Computed values

We ran r²SCAN+rVV10 on the (1 0 $\bar{1}$) surface plane of calcium thulium telluride (CaTm$_{2}$Te$_{4}$) (P2/m) and found that its surface energy γ is 0.54 J/m^2.
We ran r²SCAN on Sc$_{5}$HfO$_{2}$N$_{4}$ (C2/m) and found that its net magnetization is 0.00 μB per atom.
When the (211) surface of Ta3Ga2 (P4/mbm) is calculated with RPBE, the energy of nitrogen adsorption with the revised Perdew–Burke–Ernzerhof (RPBE) functional is -2.26 eV.
We ran HSE06 on barium chromium oxide (BaCrO$_{4}$) (I4$_{1}$/a) and found that its computed energy band gap is 4.06 eV. Experimentally, BaCrO4 (Pnma) has a band gap of 2.6 eV.
When the (1 0 0) surface plane of zirconium sulfide (Zr$_{5}$S$_{2}$) (C2/c) is calculated with r²SCAN+rVV10, the electron work function is 3.46 eV.
When Sc5Sb4Se (I4/m) is calculated with r²SCAN+rVV10, the V/N is 24.1 A^3/atom.
When Na$_{\mathrm{i}}$ in yttrium tantalum oxide (YTa$_{7}$O$_{19}$) (P$\bar{6}$c2) is calculated with the study of a defect (r²SCAN, against HSE06's band edges), the energy of formation of the defect with the Fermi energy at the gap centre, in the growth limit that favours it is -1.16 eV and the midgap interstitial formation energy E$_{form}$ relative to the elemental phase is -2.89 eV.
When the (2 4 $\bar{1}$) surface plane of palladium boride (Pd$_{4}$B) (C2/c) is calculated with r²SCAN, the electron work function is 4.96 eV.
We ran r²SCAN on lead hafnium oxide (PbHf$_{2}$O$_{5}$) (Cmmm) and found that its calculated density is 9.62 g/cm³, its formation energy with respect to competing phases is 113 meV atom⁻¹ and its atomization energy per atom is 6.77 eV per atom.
We ran r²SCAN on the (301) surface of Sr4Ca11VO16 (I4/mmm) (remark: may be polar) and found that its surface energy γ is 0.96 J/m^2.
When the (100) surface of RbVN2 (I-42d) is calculated with r²SCAN+rVV10, the surface energy γ is 1.54 J/m^2.
When neutral V$_{\mathrm{Zn}}$ in Ag$_{2}$ZnGeTeS$_{3}$ (P1) is calculated with r²SCAN+rVV10, the net magnetic moment of the vacancy supercell relative to the pristine supercell is 1.12 μ_B.
When LiI (P63mc) is calculated with r²SCAN+rVV10, the average electron effective mass is 0.36 mₑ.
We ran r²SCAN on MgHf(SO$_{4}$)$_{3}$ (11$\bar{2}$0) (R3c) and found that its ionization potential (IP) is 7.85 eV.
We ran a learned potential, in random cells that it relaxed and DFT didn't on intermetallic TiW$_{7}$ (Im$\bar{3}$m) (pair: Ti W) and found that its MLIP ordering energy (MLIP-relaxed cells, no DFT relaxation) is 5 meV atom⁻¹.
When AlB2-type TiB$_{2}$ (10$\bar{1}$1) (P6/mmm) is calculated with the study of adsorption in HSE06 (starting from r²SCAN's structures), the energy of adsorption of CO from the Heyd–Scuseria–Ernzerhof (HSE06) functional is -1.389 eV.
When Tl$_{2}$Cu$_{2}$GeTe$_{4}$ (Fmm2) is calculated with r²SCAN, the bulk modulus is 31 GPa.
When Sc$_{5}$AsSe$_{4}$ (Immm) is calculated with r²SCAN, the ΔH$_{f}$ is -1.79 eV per atom.
We ran r²SCAN on the (2 0 1) surface plane of niobium molybdenum boride (Nb$_{2}$MoB$_{2}$) (P4/mbm) and found that its electron work function is 4.40 eV.
When C$_{2}$N$_{2}$S (Cmce) is calculated with HSE06, the computed E$_{g}$^dir is 5.04 eV.
When the (2 0 $\bar{3}$) surface plane of barium bismuth oxide (Ba$_{5}$Bi$_{5}$O$_{13}$) (C2) is calculated with r²SCAN, the surface energy γ is 0.40 J/m^2.
We ran r²SCAN with independent particles and G0W0's gap on hafnium tin oxide (HfSnO$_{4}$) (Cmmm) (gap: G0W0, wavelength: 589, thickness: 500) and found that its variation of the optical absorption onset with polarisation is 0.50 eV, its α(589 nm) is 0.00 per μm, its photovoltaic efficiency limit for an absorber thickness of 500 nm is 0.0 %, its high-frequency dielectric constant ε$_{∞}$ in the independent-particle approximation is 3.74 and its constringence is 49.7.
We ran r²SCAN+rVV10 on Sr2Rh2Sb (C2/c) and found that its V/N is 23.9 A^3/atom.
We ran a search for surface states (r²SCAN+rVV10) on chalcopyrite ZnSiAs$_{2}$ (I$\bar{4}$2d) (remark: may differ on a face or cut of like energy) and found that its computed extent of unoccupied surface states into the band gap is 0.71 eV, its computed in-gap extent of occupied surface states above the bulk VBM is 0.00 eV and its computed total in-gap energy width of surface states is 0.71 eV.